Simulation summary

## tetragonal GeO₂, Cl at an interstitial site, chemical potentials referenced to the elemental phases
HSE06 results
remark: a lower state may be missing; not checked against measurements
E_form (E_F at midgap): 8.13 eV
defect charge state q (E_F at midgap): 1 e
ΔE_f(q = +3) with the Fermi energy at the VBM: 3.67 eV
ΔE_f(q = +1) with the Fermi energy at the VBM: 6.22 eV
ΔE_f(q = -1) with the Fermi energy at the VBM: 12.85 eV

## GaAl7N8 [Cm], interstitial H, an ordered alloy, with the pure elements as reservoirs
r²SCAN with HSE06 band edges results
remark: a lower state may be missing; not checked against measurements
E_form (E_F at midgap): 1.56 eV
defect charge state q (E_F at midgap): 1 e

## zinc-blende GeSi [F-43m], In on Si's site, with the pure elements as reservoirs
rev-vdW-DF2 with HSE06 band edges results
remark: not checked against measurements
E_form (E_F at midgap): 0.96 eV
defect charge state q (E_F at midgap): -1 e

## AlN, Se substitutional on N, chemical potentials referenced to the elemental phases
r²SCAN with HSE06 band edges results
remark: not converged with the cell's size; not checked against measurements
E_form (E_F at midgap): 3.92 eV
defect charge state q (E_F at midgap): 1 e

## rhombohedral TiBaO₃ [R3m], As substitutional on O, chemical potentials referenced to the elemental phases
r²SCAN with HSE06 band edges results
remark: not checked against measurements
E_form (E_F at midgap): 6.77 eV
defect charge state q (E_F at midgap): 3 e

## tetragonal ZrO₂ [P4₂/nmc], F substitutional on O, chemical potentials referenced to the elemental phases
HSE06 results
remark: not checked against measurements
E_form (E_F at midgap): -1.30 eV
defect charge state q (E_F at midgap): 1 e
ΔE_f(q = +1) with the Fermi energy at the VBM: -4.17 eV
ΔE_f(q = -1) with the Fermi energy at the VBM: 6.66 eV

## orthorhombic ZrHfO₄ [Cmmm], As at an interstitial site, chemical potentials referenced to the elemental phases
HSE06 results
remark: a lower state may be missing; the guest may have taken a host atom's site; not checked against measurements
E_form (E_F at midgap): 3.27 eV
defect charge state q (E_F at midgap): 3 e
ΔE_f(q = +3) with the Fermi energy at the VBM: -4.71 eV

## ZnTe, Fe substitutional on Zn, chemical potentials referenced to the elemental phases
rev-vdW-DF2 with HSE06 band edges results
remark: not checked against measurements
E_form (E_F at midgap): 1.61 eV
defect charge state q (E_F at midgap): 0.00 e

## Dy2O3 [Ia-3], As on O's site, with the pure elements as reservoirs
HSE06 results
remark: the guest's 4f shell is frozen; not checked against measurements
E_form (E_F at midgap): 7.11 eV
defect charge state q (E_F at midgap): 1 e
ΔE_f(q = +3) with the Fermi energy at the VBM: 0.28 eV
ΔE_f(q = +1) with the Fermi energy at the VBM: 4.37 eV
ΔE_f(q = -1) with the Fermi energy at the VBM: 11.22 eV

## 2H-WSe₂ [P6₃/mmc], Zn at an interstitial site, chemical potentials referenced to the elemental phases
r²SCAN+rVV10 with HSE06 band edges results
remark: a lower state may be missing; not checked against measurements
E_form (E_F at midgap): 2.05 eV
defect charge state q (E_F at midgap): 1 e

## ZnO, As substitutional on O, chemical potentials referenced to the elemental phases
r²SCAN with HSE06 band edges results
remark: not checked against measurements
E_form (E_F at midgap): 5.40 eV
defect charge state q (E_F at midgap): 1 e

## wurtzite BeO [P6₃mc], F substitutional on O, chemical potentials referenced to the elemental phases
r²SCAN with HSE06 band edges results
remark: not checked against measurements
E_form (E_F at midgap): 1.45 eV
defect charge state q (E_F at midgap): 1 e

## Si, substitutional Ta impurity, chemical potentials referenced to the elemental phases
rev-vdW-DF2 with HSE06 band edges results
remark: not checked against measurements
E_form (E_F at midgap): 3.64 eV
defect charge state q (E_F at midgap): 0.00 e

## ZnSe, Sn substitutional on Se, chemical potentials referenced to the elemental phases
HSE06 results
remark: not checked against measurements
E_form (E_F at midgap): 4.37 eV
defect charge state q (E_F at midgap): 0.00 e
ΔE_f(q = +4) with the Fermi energy at the VBM: 2.03 eV
ΔE_f(q = +3) with the Fermi energy at the VBM: 2.44 eV
ΔE_f(q = +1) with the Fermi energy at the VBM: 3.38 eV
ΔE_f(q = 0) with the Fermi energy at the VBM: 4.37 eV

## B-Nb2O5 [C2/c], Sn on Nb's site, with the pure elements as reservoirs
rev-vdW-DF2 with HSE06 band edges results
remark: not checked against measurements
E_form (E_F at midgap): 4.96 eV
defect charge state q (E_F at midgap): -1 e

## beta-Ga2O3 [C2/m], Ca on Ga's site, on the 4i site with 6 O neighbours at a mean 2.00 Å, with the pure elements as reservoirs
r²SCAN with HSE06 band edges results
remark: not checked against measurements
E_form (E_F at midgap): -0.34 eV
defect charge state q (E_F at midgap): -1 e

## 3C-SiC [F4̄3m], O substitutional on C, chemical potentials referenced to the elemental phases
HSE06 results
remark: not checked against measurements
E_form (E_F at midgap): -2.05 eV
defect charge state q (E_F at midgap): 2 e
ΔE_f(q = +2) with the Fermi energy at the VBM: -4.28 eV
ΔE_f(q = +1) with the Fermi energy at the VBM: -2.43 eV
ΔE_f(q = 0) with the Fermi energy at the VBM: -0.25 eV

## hexagonal BN, Sc substitutional on B, chemical potentials referenced to the elemental phases
rev-vdW-DF2 with HSE06 band edges results
remark: not converged with the cell's size; not checked against measurements
E_form (E_F at midgap): 2.50 eV
defect charge state q (E_F at midgap): 0.00 e

## rutile SnO₂ [P4₂/mnm], vanadium substitutional on Sn, chemical potentials referenced to the elemental phases
r²SCAN with HSE06 band edges results
remark: not checked against measurements
E_form (E_F at midgap): -2.17 eV
defect charge state q (E_F at midgap): 1 e

## alpha-Si₃N₄, H at an interstitial site, chemical potentials referenced to the elemental phases
HSE06 results
remark: a lower state may be missing; not checked against measurements
E_form (E_F at midgap): 1.12 eV
defect charge state q (E_F at midgap): 1 e
ΔE_f(q = +1) with the Fermi energy at the VBM: -1.94 eV
ΔE_f(q = -1) with the Fermi energy at the VBM: 5.43 eV

## zinc-blende BAs, Cu substitutional on B, chemical potentials referenced to the elemental phases
r²SCAN with HSE06 band edges + a polaron self-interaction correction results
remark: not checked against measurements
E_form (E_F at midgap): 2.12 eV
defect charge state q (E_F at midgap): -1 e

## cubic Y2O3 [Ia-3], Pb on Y's site, on the 8a site with 6 O neighbours at a mean 2.28 Å, with the pure elements as reservoirs
HSE06 results
remark: a hybrid suits this metal reservoir poorly; not checked against measurements
E_form (E_F at midgap): 7.52 eV
defect charge state q (E_F at midgap): -1 e
ΔE_f(q = +1) with the Fermi energy at the VBM: 5.15 eV
ΔE_f(q = -1) with the Fermi energy at the VBM: 10.35 eV
ΔE_f(q = -2) with the Fermi energy at the VBM: 15.73 eV
ΔE_f(q = -3) with the Fermi energy at the VBM: 21.27 eV

## InP, Li at an interstitial site, chemical potentials referenced to the elemental phases
rev-vdW-DF2 with HSE06 band edges results
remark: a lower state may be missing; not checked against measurements
E_form (E_F at midgap): -0.81 eV
defect charge state q (E_F at midgap): 1 e

## GaAs, Cl at an interstitial site, chemical potentials referenced to the elemental phases
r²SCAN with HSE06 band edges results
remark: a lower state may be missing; not checked against measurements
E_form (E_F at midgap): 1.85 eV
defect charge state q (E_F at midgap): 1 e